Computed values

* amorphous InGaZnO4, O atom (bonded to 2 In, 1 Ga and 1 Zn; 3.33 Å from the defect) at an O vacancy (charge +2; the missing O was bonded to 3 In and 1 Ga; nearest metals In at 2.2 Å, Ga at 2.4 Å, In at 2.4 Å, In at 2.6 Å and Ga at 3.4 Å): DFT (r2SCAN) (remark: not checked against measurements; a learned potential made the glass; without the cell's charged background, about 0.2 eV higher per unit of positive charge; with the core hole its sign may differ) initial-state chemical shift of the O 1s binding energy from its mean in the defect-free film 0.65 eV, O 1s BE shift (initial state only, same atom, defective minus pristine) -0.04 eV